Simulation summary

We ran rev-vdW-DF2 on TiPtSe4 (space group P21/m) and found that its mean distance from the Ti site to its 6 nearest neighbours is 2.566 Å.